crystal & symmetry & system & method & calculated band gap [eV] \\
\hline
TiPd3Zn2 & #123 & - & DFT-LDA & 0.00 \\
NaAuF2 & #194 & - & PBEsol+D3(BJ) & 0.00 \\
MoAsP & C2/m & - & DFT-LDA & 0.00 \\
ordered Al0.4In0.2Ga0.4As & #8 & - & DFT (PBEsol) & 0.67 \\
Si3GeSn2 & #119 & - & GLLB-SC & 0.57 \\
CsAgSnCl6 & #149 & - & GW (G0W0 from HSE06) & 4.92 \\
WMoGeSi3 & Cm & - & DFT (PBEsol) & 0.00 \\
Na3InCl6 & #148 & - & RS-DDH & 6.84 \\
TaAgAl & #129 & - & HSE06 hybrid DFT & 0.00 \\
HfTi2GeO8 & #44 & - & DD-r2SCANH & 3.64 \\
AlAsO4 & Cmmm & - & HSE06 hybrid DFT & 3.67 \\
BaMg2Cu2 & #139 & +0.75% uniaxial strain along [001] & r2SCAN+SOC & 0.00 \\
Mg2Sc2N2SO & #139 & - & PBEsol+D3(BJ)-ATM & 0.79 \\
ordered InTe0.5Se0.5 & #160 & - & HSE06+D3(BJ) & 0.79 \\
PtPbF6 & R-3 & - & r2SCAN+rVV10 & 2.58 \\
Ir2CuZn & P4mm & -0.75% uniaxial strain along [100] & HSE06 hybrid DFT & 0.00 \\